Crystal; System; Theory; Remark; Result
α-cristobalite SiO2(101) slab with single (Q3) silanols at a coverage of 4.9 nm⁻²; "Hf atom (in C6H15HfO3; bonded to 3 O, and to 2 O of the surface) of the adsorbed product of the step O-H* + Hf(OEt)4 → O-Hf(OEt)3* + EtOH, surface coverage 0.61 nm⁻²"; PBEsol ΔSCF on r²SCAN+rVV10 geometries; "its lab check passed, but had no case like this; its calibration, in a metal, may not carry over; the product may have lower forms; less sure for a transition metal in a compound"; Hf 4f7/2 XPS binding energy referred to the vacuum level of the surface before adsorption and calibrated to a single measured peak 21.37 eV
Cl2/c-TaN(100), clean surface, distorted; coverage 0.65 per nm², reacted: split into 2 × Cl (on Ta), 1 Cl-Cl bond opened; vdW-DF2; "the same calculation in r2SCAN+rVV10 missed its lab check; the clean slab has a lower form in this method; the thin slab distorts; the surface is metastable, as it has a lower form"; reactive adsorption energy from the gas (negative if exothermic) -6.47 eV
amorphous In-Ga-Zn-O (In:Ga:Zn = 2:2:1); O atom (bonded to 1 In and 2 Ga at 1.85 to 2.11 Å), pristine structure from quench run 7; r²SCAN; "such values missed their lab check; a learned potential made the glass"; "¹⁷O quadrupolar coupling constant C_Q 4.58 MHz; η (EFG) 0.52"
aqueous reaction of the OH⁻ ion with Si(OH)3-OB(OH)2 (a model cluster for borosilicate glass) that breaks the Si–O bond; associative pathway, 3 additional explicit waters, etchant concentration 1 mol/L; DLPNO-CCSD(T)/CBS//B3LYP-D4 plus ωB97M-V/SMD solvation; this method missed its lab check; "largest free energy barrier at 25 °C measured from the reactants or any preceding minimum 59.7 kJ mol⁻¹; log10(k_Eyring/s⁻¹) per bond at 25 °C with 1 mol/L etchant 2.3"
clean Si(001) 2×1; reaction SiH2Cl2(g) → SiHCl2* + H* (dissociative adsorption) at neighbouring atoms of two dimers in one row (bare Si and bare Si), 2.36 nm² slab cell; transition-state theory on rev-vdW-DF2//r²SCAN+rVV10; "r2SCAN+rVV10 missed its lab check on barriers; the path was followed in a higher electronic state"; "common logarithm of the rate constant in s⁻¹ for the adsorbed reactant to cross the barrier at 800 °C 11.0; common logarithm of the rate constant in s⁻¹ for the adsorbed reactant to cross the barrier at 1000 °C 11.2"
thiophene adsorbed on bare monoclinic HfO2(-111); coverage 0.76 × 10¹⁴ cm⁻², molecular state; ωB97M-V//r²SCAN+rVV10; not checked against measurements; ΔE_ads (negative means binding) -1.17 eV
gas-phase silylation reaction RuCl2(CO)3 + SiH4 → Ru(SiH3)Cl(CO)3 + HCl; -; ωB97M-V//ωB97X-D3(BJ); not checked against measurements; enthalpy of activation at 298 K (singlet pathway, from separated reactants) -1.5 kJ mol⁻¹
amorphous InGaZnO4 with 6.9 OH per nm²; "reaction HfCl4 → HfCl3* + Cl* at a full inhibitor layer of aniline (bound by aniline + OH* → C6H6N* + H2O; 4.3 per nm²), 1.16 nm² cell, gas at 10 Pa"; transition-state theory on rev-vdW-DF2//r²SCAN+rVV10; "not checked against measurements; an unconfirmed saddle; one patch of a glass that a learned potential made; the slab has a lower form; with estimated vibrations"; log10[k(250 °C)/s⁻¹] for the adsorbed precursor state reacting -4.8